Computed values

Formula, Space group, Functional, Atomic volume [Å3/atom]
La3Zn2Si, "Cmmm, no. 65", PET-OMat-S (machine-learned potential), 26.3